DFT results

Calculations on an O vacancy near the interface of amorphous SiO2 on amorphous InGaZnO4 (model 2) (1.3 Å into the amorphous InGaZnO4 from interface 2, at a site bonded to 2 In + 1 Zn) with hybrid DFT (HSE06) (remark: one site in one model; one charge is only metastable; the glass itself may hold the carrier; a lower structure may be missing; this method missed its lab check) yield a (+2/0) charge transition level above the VBM of amorphous InGaZnO4 of 2.74 eV, a conduction band minimum of amorphous InGaZnO4 minus the (+2/0) charge transition level of -0.12 eV, a (+2/0) charge transition level above the VBM of amorphous SiO2 of 3.48 eV and a conduction band minimum of amorphous SiO2 minus the (+2/0) charge transition level of 3.99 eV.